Calculated properties

## MnGeO3 (C2/c)
Boltzmann equation in the hybrid HSE06 results
remark: without scattering by spins
κ_lat anisotropy (most conductive over least conductive direction) at T = 300 K in HSE06: 1.99
lowest principal lattice thermal conductivity κ_lat at T = 300 K with the HSE06 hybrid functional: 3.22 W/(m K)
average κL at 300 K (HSE06, BTE): 4.37 W/(m K)

## GdBiTe3 (R3m)
Boltzmann equation in the hybrid HSE06+D3 results
remark: without scattering by spins
κ_lat anisotropy (most conductive over least conductive direction) at T = 300 K in HSE06: 1.71
lowest principal lattice thermal conductivity κ_lat at T = 300 K with the HSE06 hybrid functional: 1.85 W/(m K)
average κL at 300 K (HSE06, BTE): 2.73 W/(m K)

## O'3-NaNiO2 (C2/m)
Boltzmann equation in the hybrid HSE06 results
remark: without scattering by spins
κ_lat anisotropy (most conductive over least conductive direction) at T = 300 K in HSE06: 4.41
lowest principal lattice thermal conductivity κ_lat at T = 300 K with the HSE06 hybrid functional: 7.56 W/(m K)
average κL at 300 K (HSE06, BTE): 17.53 W/(m K)

## monoclinic VZrO4 (P2/c, monoclinic)
Boltzmann equation in the hybrid HSE06 results
remark: without scattering by spins
κ_lat anisotropy (most conductive over least conductive direction) at T = 300 K in HSE06: 1.78
lowest principal lattice thermal conductivity κ_lat at T = 300 K with the HSE06 hybrid functional: 5.75 W/(m K)
average κL at 300 K (HSE06, BTE): 8.29 W/(m K)

## Mn3(BO3)2 (Pnnm)
Boltzmann equation in the hybrid HSE06 results
remark: without scattering by spins
κ_lat anisotropy (most conductive over least conductive direction) at T = 300 K in HSE06: 1.12
lowest principal lattice thermal conductivity κ_lat at T = 300 K with the HSE06 hybrid functional: 3.39 W/(m K)
average κL at 300 K (HSE06, BTE): 3.64 W/(m K)

## orthorhombic VTi2O4 (Fdd2, orthorhombic)
Boltzmann equation in the hybrid HSE06 results
remark: without scattering by spins
κ_lat anisotropy (most conductive over least conductive direction) at T = 300 K in HSE06: 1.61
lowest principal lattice thermal conductivity κ_lat at T = 300 K with the HSE06 hybrid functional: 7.83 W/(m K)
average κL at 300 K (HSE06, BTE): 9.91 W/(m K)

## Eu3Si6O9N4 (P3)
Boltzmann equation in the hybrid HSE06 results
remark: without scattering by spins, k-mesh untested
κ_lat anisotropy (most conductive over least conductive direction) at T = 300 K in HSE06: 1.6
lowest principal lattice thermal conductivity κ_lat at T = 300 K with the HSE06 hybrid functional: 1.45 W/(m K)
average κL at 300 K (HSE06, BTE): 2.04 W/(m K)

## monoclinic VOF2 (Cc, monoclinic)
Boltzmann equation in the hybrid HSE06 results
remark: without scattering by spins
κ_lat anisotropy (most conductive over least conductive direction) at T = 300 K in HSE06: 1.14
lowest principal lattice thermal conductivity κ_lat at T = 300 K with the HSE06 hybrid functional: 6.44 W/(m K)
average κL at 300 K (HSE06, BTE): 7.05 W/(m K)